Simulation summary

formula  symmetry  functional  result
LaY3Sn4  Cm  MACE-MPA-0 (machine-learned potential)  shear modulus (Hill average) 32.34 GPa; Young's modulus (Hill average) 81.87 GPa; highest zone-centre vibration of the computed cell 164.7 cm⁻¹; energy of mixing from LaSn and YSn in the Cmcm structure 18.48 meV/atom; Poisson's ratio (Hill average) 0.266; longitudinal speed of sound in a polycrystal 4.002 km/s
Co3CuAl2  No. 156  PET-OMat-S (machine-learned potential)  shear modulus (Hill average) 64.19 GPa; Young's modulus (Hill average) 167.2 GPa; elastic constant C11 240.1 GPa; elastic constant C12 103.8 GPa; elastic constant C13 73.51 GPa; elastic constant C33 287.5 GPa
InGaAl4Se6  No. 8  SevenNet-0+D3(BJ) (machine-learned potential)  shear modulus (Hill average) 9.68 GPa; Young's modulus (Hill average) 25.20 GPa; highest zone-centre vibration of the computed cell 400.6 cm⁻¹; energy of mixing from GaAl2Se3 and InAl2Se3 in the C2/m structure -0.994 meV/atom; Poisson's ratio (Hill average) 0.302
FeCu4Se4  I-42m  MACE-MPA-0 (machine-learned potential)  shear modulus (Hill average) 26.07 GPa; Young's modulus (Hill average) 67.27 GPa; elastic constant C11 74.08 GPa; elastic constant C12 41.06 GPa; elastic constant C13 42.88 GPa; elastic constant C33 79.27 GPa